Computed values

formula & symmetry & method & remark & net moment [μB/atom] \\
\hline
Cu2SiTe2Se & No. 36 & DFT-HSE06 & - & 0.00 \\
SrPd4P2 & P42/mnm & DFT-r2SCAN & - & 0.00 \\
LaTb2Se4 & No. 63 & r²SCAN+rVV10 & 4f moments left out & 0.00 \\
Bi3InTa4O16 & P1 & DFT-r2SCAN & - & 0.00 \\
Ti6Sn2O & No. 139 & DFT-r2SCAN & - & 0.00 \\
Y3Ga11 & No. 71 & DFT-r2SCAN & - & 0.00 \\
ordered GaSb0.125As0.875 & No. 216 & DFT-r2SCAN & - & 0.00 \\
NaBS2 & R-3c & DFT-r2SCAN & - & 0.00 \\
PtAlO4 & No. 109 & PBE0 & - & 0.17 \\
Bi2Ge3Te6 & No. 160 & vdW-DF-cx & - & 0.00 \\
Zn3BeO4 & No. 121 & DFT-HSE06 & - & 0.00 \\
BaPd2Zn2 & No. 70 & DFT-r2SCAN & - & 0.00 \\
ZrTe4 & No. 11 & r²SCAN+rVV10 & - & 0.00 \\
Pt7CdSi2 & No. 139 & DFT-r2SCAN & - & 0.00 \\
AgRuO4 & No. 88 & DFT-r2SCAN & - & 0.00 \\
MgMnGe2O6 & No. 146 & r²SCAN+U & - & 0.00 \\
Sr2TeI2 & No. 166 & HSE06+D3 & - & 0.00 \\
Dy5Se7 & No. 12 & DFT-r2SCAN & 4f moments left out & 0.00 \\
Ti8ON4 & No. 115 & DFT-r2SCAN & - & 0.00 \\
post-perovskite NaIrO3 & - & DFT-r2SCAN & - & 0.00 \\
In6Si2O7 & No. 147 & DFT-r2SCAN & - & 0.00 \\
ZrNb2C3 & Immm & DFT-r2SCAN & - & 0.00 \\
Ga2SiTe & No. 122 & r²SCAN+rVV10 & - & 0.00 \\
HfSe2S & No. 11 & DFT-HSE06 & - & 0.00 \\
Pt6B & C2/c & DFT-r2SCAN & - & 0.00 \\
Nd4Zn3Ga & No. 166 & DFT-r2SCAN & 4f moments left out & 0.00 \\
SrNi2Ge & No. 194 & DFT-r2SCAN & - & 0.00 \\
BaAg2GeS4 & No. 121 & DFT-HSE06 & - & 0.00 \\
LiGaS2 & No. 33 & DFT-HSE06 & - & 0.00 \\
Ho4Rh7Ge6 & No. 229 & DFT-r2SCAN & 4f moments left out & 0.00 \\
HfSiO4 & No. 141 & r²SCANh & - & 0.00 \\
alpha-CdSO4 & Pmn21 & r²SCAN+rVV10 & - & 0.00 \\